Simulation summary

When Ga7P3Sb4 [R3m, No. 160] is calculated with DFT (PBEsol), the formation energy from the elements is -0.16 eV/atom. When Ca2MgPdCu [Imm2, No. 44] is calculated with DFT (PBE), the electronic density of states near the Fermi level (within about 0.2 eV) is 0.541 states/eV per atom. When Ga2Al2AsP3 [Fmm2] (-1% uniaxial strain along [010]) is calculated with GW (G0W0@PBE), the calculated bandgap energy is 1.87 eV. When Janus SnSSe [P3m1, No. 156] is calculated with r²SCAN+D3(BJ)-ATM, the directional harmonic mean hole mass ⟨1/m_h*⟩⁻¹ is 0.703 mₑ, the Hill-averaged shear modulus G_H is 20.16 GPa, the VRH Young's modulus is 49.99 GPa, the elastic stiffness constant C11 is 120.8 GPa and the elastic stiffness constant C12 is 32.39 GPa. We ran PET-OMat-S (machine-learned potential) on ordered Mg0.5Zn0.5O [P4/mmm, No. 123] (biaxial ε_∥ = -2.25%, (100) plane) and found that its elastic strain energy is 10.55 meV/atom and its average of the two in-plane principal stresses (tension taken as positive) is -7.760 GPa. We ran rev-vdW-DF2 on ZrPt2Se6 [P-3m1, No. 164] (biaxial ε_∥ = -2.4%, (0001) plane) and found that its strain component in the direction normal to (0001) is 2.881 %. When SnGe2SiO8 [C2/m, No. 12] ((001) plane strained biaxially by +3%, remaining dimensions unchanged) is calculated with rigid-ion Morse (force field), the elastic strain energy is 32.75 meV/atom and the average of the two in-plane principal stresses (tension taken as positive) is 16.78 GPa. We ran r2SCAN meta-GGA on FeSi [P63/mmc, No. 194] (wurtzite input cell) and found that its net magnetic moment μ is 1.01 μB/atom. Experimentally, FeSi (phase not stated) has a saturation moment per atom of 0.1 μB (5 K, disordered alloy, per Fe atom, magnetisation measurements).